Calculated properties

We ran r²SCAN+rVV10 on a full inhibitor layer of isopropanol (bound by iPrOH → C3H7O* + ½ H2) on bare TiN(100) (1.78 nm² cell, 5.0 molecules per nm²) (remark: its electronic state is in doubt) and found that its average O-Ti distance in the surface bonds is 1.83 angstrom, its mean Bader charge summed over the atoms of a molecule's largest adsorbed fragment is -0.57 e and its change in the surface-normal dipole moment per cell compared with the uninhibited surface, positive if its positive end is on the vacuum side is -0.16 e Å.